DFT results

Formula & System & Functional & Remark & E_el(quintet) − E_el(triplet) [eV] \\
\hline
gaseous WCpH & name: (cyclopentadienyl)hydridotungsten & PBE0-D3(BJ)//ωB97X-D3(BJ) & - & 0.28 \\
gaseous OsH⁻ & triplet, anion of: osmium monohydride & ωB97M-V//ωB97X-D3(BJ) & a ground state's spin is unsure & 0.13 \\
gaseous MoCp(NH2) & name: amido(cyclopentadienyl)molybdenum & ωB97M-V//ωB97X-D3(BJ) & - & 0.27 \\